First-principles data

C on Mg's site in rutile MgF2 (P42/mnm) was studied in r2SCAN, where its Bader charge on C for defect charge state q = +2 equals 2.63 e, its Bader charge on C for defect charge state q = +1 equals 1.98 e, its Bader charge on C for defect charge state q = 0 equals 1.09 e, its Bader charge on C for defect charge state q = -1 equals 0.61 e and its Bader charge on C for defect charge state q = -2 equals -0.14 e.